Calculated properties

* cesium bismuth fluoride (CsBi2F7) in Cmm2: a fit to the RPA's screening (on r2SCAN's bands) range-separation parameter μ 1.26 Å⁻¹
* KAg2PS4 in I-42m: a fit to the RPA's screening (on r2SCAN's bands) range-separation parameter μ 1.28 Å⁻¹